First-principles data

compound, symmetry, functional, result
CsK2Cd2Cl7, I4/mmm, r2SCAN+rVV10, mean Bader basin volume (Cs) 36.0 Å³; mean Bader basin volume (K) 23.0 Å³; mean Bader basin volume (Cd) 15.2 Å³; mean Bader basin volume (Cl) 32.4 Å³
Er2NiSn6 intermetallic, Cmmm, r2SCAN, mean Bader basin volume (Er) 17.6 Å³; mean Bader basin volume (Ni) 15.0 Å³; mean Bader basin volume (Sn) 27.2 Å³
KBaHgBi intermetallic, F-43m, r2SCAN+rVV10, mean Bader basin volume (K) 21.3 Å³; mean Bader basin volume (Ba) 30.3 Å³; mean Bader basin volume (Hg) 39.0 Å³; mean Bader basin volume (Bi) 53.8 Å³
YPdAl3 intermetallic, P21/m, r2SCAN, mean Bader basin volume (Y) 17.1 Å³; mean Bader basin volume (Pd) 31.2 Å³; mean Bader basin volume (Al) 15.0 Å³
Ca2BiPdO6, P21/c, r2SCAN, mean Bader basin volume (Ca) 11.7 Å³; mean Bader basin volume (Bi) 13.7 Å³; mean Bader basin volume (Pd) 11.4 Å³; mean Bader basin volume (O) 13.2 Å³
Y2PdAu8 intermetallic, Immm, r2SCAN, mean Bader basin volume (Y) 13.8 Å³; mean Bader basin volume (Pd) 16.2 Å³; mean Bader basin volume (Au) 21.5 Å³
Co2NiSi2, P4/mbm, r2SCAN, mean Bader basin volume (Co) 11.2 Å³; mean Bader basin volume (Ni) 11.5 Å³; mean Bader basin volume (Si) 10.0 Å³
strontium cobalt silicide SrCo3Si7, R-3c, r2SCAN, mean Bader basin volume (Sr) 14.4 Å³; mean Bader basin volume (Co) 13.1 Å³; mean Bader basin volume (Si) 13.9 Å³
barium yttrium bismuth oxide Ba4YBi3O12, Im-3m, r2SCAN, mean Bader basin volume (Ba) 24.3 Å³; mean Bader basin volume (Y) 11.7 Å³; mean Bader basin volume (Bi) 13.4 Å³; mean Bader basin volume (O) 14.8 Å³
CaCoSn2 intermetallic, Cmcm, r2SCAN, mean Bader basin volume (Ca) 14.1 Å³; mean Bader basin volume (Co) 17.2 Å³; mean Bader basin volume (Sn) 26.9 Å³
Nb12In3Si, Pmmm, r2SCAN, mean Bader basin volume (Nb) 17.5 Å³; mean Bader basin volume (In) 20.7 Å³; mean Bader basin volume (Si) 18.9 Å³
indium chromium fluoride In2CrF8, C2/m, r2SCAN+U, mean Bader basin volume (In) 10.9 Å³; mean Bader basin volume (Cr) 10.9 Å³; mean Bader basin volume (F) 14.3 Å³
SrNi3Si2, P63/mmc, r2SCAN, mean Bader basin volume (Sr) 19.0 Å³; mean Bader basin volume (Ni) 14.2 Å³; mean Bader basin volume (Si) 16.5 Å³
CsK2MgBr5, Immm, r2SCAN+rVV10, mean Bader basin volume (Cs) 39.5 Å³; mean Bader basin volume (K) 21.9 Å³; mean Bader basin volume (Mg) 5.8 Å³; mean Bader basin volume (Br) 41.2 Å³
RhIr4Al5 intermetallic, P4/mmm, r2SCAN, mean Bader basin volume (Rh) 20.9 Å³; mean Bader basin volume (Ir) 22.8 Å³; mean Bader basin volume (Al) 4.3 Å³
Ag5Zn2Al4 intermetallic, C2/m, r2SCAN, mean Bader basin volume (Ag) 20.5 Å³; mean Bader basin volume (Zn) 15.3 Å³; mean Bader basin volume (Al) 12.2 Å³
Hf4Ti2C3P3, C2/c, r2SCAN, mean Bader basin volume (Hf) 12.0 Å³; mean Bader basin volume (Ti) 9.1 Å³; mean Bader basin volume (C) 14.6 Å³; mean Bader basin volume (P) 20.8 Å³
CoNi2, Pnma, r2SCAN, mean Bader basin volume (Co) 10.3 Å³; mean Bader basin volume (Ni) 10.7 Å³
Nb2K3AsSe11, Cc, r2SCAN+rVV10, mean Bader basin volume (K) 21.9 Å³; mean Bader basin volume (Nb) 13.2 Å³; mean Bader basin volume (As) 24.0 Å³; mean Bader basin volume (Se) 32.1 Å³
Zr2CoRhSb2, Pm, r2SCAN, mean Bader basin volume (Zr) 14.7 Å³; mean Bader basin volume (Co) 16.1 Å³; mean Bader basin volume (Rh) 21.3 Å³; mean Bader basin volume (Sb) 25.8 Å³
Zn14GaAl intermetallic, P4/mmm, r2SCAN, mean Bader basin volume (Zn) 14.7 Å³; mean Bader basin volume (Ga) 16.4 Å³; mean Bader basin volume (Al) 12.8 Å³
Cd2IBr3, C2/m, r2SCAN+rVV10, mean Bader basin volume (Cd) 17.3 Å³; mean Bader basin volume (I) 41.9 Å³; mean Bader basin volume (Br) 35.7 Å³
Ge5As2Te8, P-3m1, r2SCAN+rVV10, mean Bader basin volume (Ge) 19.8 Å³; mean Bader basin volume (As) 21.2 Å³; mean Bader basin volume (Te) 32.7 Å³
Mn2CoPtN, P4/mmm, r2SCAN, mean Bader basin volume (Mn) 9.6 Å³; mean Bader basin volume (Co) 10.2 Å³; mean Bader basin volume (Pt) 21.7 Å³; mean Bader basin volume (N) 9.0 Å³